First-principles data

## the reaction Al(EtCp)Cl* → AlCl* + (EtCp)* on Al/Ni-terminated NiAl(110)
harmonic transition-state theory on rev-vdW-DF2 results
remark: this method missed its lab check on barriers; the saddle has no imaginary mode on a rigid slab
log10(kf/s⁻¹) at 200 °C: 7.5
log10(kf/s⁻¹) at 300 °C: 8.3
log10(kf/s⁻¹) at 400 °C: 8.9
log10 of the reverse reaction rate per site in s⁻¹ at unit coverages and 300 °C: 10.9